* zircon-type LuVO4 in I41/amd: r2SCAN highest zone-centre vibration of the computed cell 923.1 cm⁻¹
* Cd₅ZnSe₃STe₂ in Cm: HSE06 highest zone-centre vibration of the computed cell 258.6 cm⁻¹, energy of mixing from Cd5ZnSe4Te2 and Cd5ZnS4Te2 in the Cm structure 1.239 meV/atom
* Cs₄MoWO₄S₄ in C2: HSE06 highest zone-centre vibration of the computed cell 922.4 cm⁻¹, energy of mixing from Cs2MoO2S2 and Cs2WO2S2 in the C2/c structure 0.031 meV/atom
* kesterite CuAgZnSnS₄: HSE06 highest zone-centre vibration of the computed cell 340.5 cm⁻¹, energy of mixing from Cu2ZnSnS4 and Ag2ZnSnS4 in the I-4 structure 11.93 meV/atom
* MgCu₂InGaS₅ in Cm: HSE06 highest zone-centre vibration of the computed cell 395.9 cm⁻¹, energy of mixing from MgCu2In2S5 and MgCu2Ga2S5 in the Cm structure 3.756 meV/atom
* CaTaVO₆ in Cm: PBEsol highest zone-centre vibration of the computed cell 889.7 cm⁻¹
* MnCdTe₂ in P4̄m2: PBEsol+U highest zone-centre vibration of the computed cell 186.3 cm⁻¹, largest spin moment on one atom 4.562 μB
* Ti₄ZnCoN₂ in Amm2: SevenNet-l3i5 (machine-learned potential) highest zone-centre vibration of the computed cell 565.4 cm⁻¹
* Ga₂Sb in P6₃/mmc: SevenNet-l3i5 (machine-learned potential) highest zone-centre vibration of the computed cell 99.23 cm⁻¹
* SnPb3S3Se in Pmmm: WC highest zone-centre vibration of the computed cell 203.6 cm⁻¹
* rutile (TiO₂): HSE06 highest zone-centre vibration of the computed cell 828.8 cm⁻¹
* LaZrPb in P4/nmm: PET-MAD-S 1.6 (machine-learned potential) highest zone-centre vibration of the computed cell 176.7 cm⁻¹
* CaBiBS4 in C2/m: PET-OMAD-S (machine-learned potential) highest zone-centre vibration of the computed cell 880.1 cm⁻¹
* Al₂SeSCl₂ in Pm: rVV10 highest zone-centre vibration of the computed cell 546.6 cm⁻¹, energy of mixing from AlSCl and AlSeCl in the P3m1 structure 2.979 meV/atom
* LaAgInGa₂ in C2: SevenNet-0 (machine-learned potential) highest zone-centre vibration of the computed cell 205.3 cm⁻¹
* As in R3̄m: SevenNet-0+D3(BJ) (machine-learned potential) highest zone-centre vibration of the computed cell 393.5 cm⁻¹